Task: estimate the r²SCAN result for Gd8O13Pb (space group P2_1/m).
Answer: decomposition energy (negative if stable) 47 meV/atom

Task: estimate the r2SCAN+rVV10 result for La3NTe3 (space group Cmce).
Answer: decomposition energy (negative if stable) 2 meV/atom

Task: estimate the r²SCAN result for BaO6PbScTa (space group R3m).
Answer: decomposition energy (negative if stable) 8 meV/atom

Q: What does r²SCAN give for Lu2O2Te (space group Pnma)?
A: The decomposition energy (negative if stable) is -91 meV/atom.

Q: What does r2SCAN+rVV10 give for Sr2CuH5 (space group Ama2)?
A: The decomposition energy (negative if stable) is -12 meV/atom.

Task: estimate the r²SCAN result for CdIn3GeN5 (space group C2221).
Answer: decomposition energy (negative if stable) 35 meV/atom and cohesive energy 3.68 eV/atom

Task: estimate the r²SCAN result for CN2OsRe6 (space group P-6m2) (remark: with spin-orbit coupling).
Answer: decomposition energy (negative if stable) 47 meV/atom

Q: What does r²SCAN give for AlRu2Zr (space group P4/mmm)?
A: The decomposition energy (negative if stable) is 2 meV/atom and the density of states at the Fermi level is 0.51 per eV per atom.